Simulation summary

| compound | method | remark | E_ads at the step foot (vs. free atom, negative = bound) [eV] |
|---|---|---|---|
| a single Cu adatom at an A step (with a square microfacet), with Ni in every second site of its edge, of Cu(111) | r²SCAN+rVV10 | this method missed its lab check on metal adatoms; the added element's arrangement is assumed | -3.942 |
| a single Ir adatom at a close-packed step of Ir(100) | r²SCAN+rVV10 | this method missed its lab check on metal adatoms | -7.192 |